{"compound": "Ca3BiP", "space_group": "Pnma", "system": "holes", "method": "HSE06 + SOC", "highest power factor over relaxation time (with a coefficient of at least 100 microvolt per K, 300 K) [×10¹⁰ W/(m K² s)]": 3.2}
{"compound": "Bi2CuIrO8", "space_group": "Cmmm", "system": "calculated at 300 K", "method": "r2SCAN meta-GGA", "remark": "metallic, and in good metals electrons carry most of the heat; the lattice part leaves out scattering by electrons, so may be too high", "lattice thermal conductivity (a) [W/(m K)]": 7.6, "lattice thermal conductivity (b) [W/(m K)]": 6.9, "lattice thermal conductivity (c) [W/(m K)]": 5.7}
{"compound": "NiCo2F6", "space_group": "P42/mnm", "system": "at 600 K", "method": "r²SCAN+U", "frequency below which heat is carried in 100 nm grains (50%) [cm-1]": 94, "frequency below which heat is carried in 100 nm grains (90%) [cm-1]": 222}
{"compound": "Ba2Mg(BO3)2", "space_group": "R-3m", "system": "calculated at 300 K", "method": "r2SCAN meta-GGA", "median free path (heat carriers) [nm]": 8.9, "median speed (heat carriers) [km/s]": 2.5, "median lifetime (heat carriers) [ps]": 3.5}